Q: What does HSE06 on r2SCAN geometries give for a Zn atom (bonded to 4 O; 3.72 Å from the defect) at interstitial H (charge -1; as a hydroxyl; nearest metals Zn at 2.4 Å, Ga at 2.6 Å, In at 2.6 Å, In at 2.7 Å and Ga at 2.9 Å) in a-InGaZnO4 at a low density of 5.24 g/cm³ (remark: such values missed their lab check; a learned potential made the glass; metals trap two of the electrons, and in HSE06 such forms are almost never as stable as charge +1)?
A: The ⁶⁷Zn NQCC (C_Q) is 25.9 MHz.